Compound; Space group; System; Theory; Remark; Result
Ga2PAs; P3m1; -2% biaxial strain in the (10-10) plane; PBEsol; -; "energy relative to the unstrained structure 9.617 meV per atom; mean in-plane stress (negative in compression) -3.568 GPa"
SnPbSeTe; #11; (100) biaxial strain, ε = -1.2%; PBEsol; doubtful; energy relative to the unstrained structure 2.433 meV per atom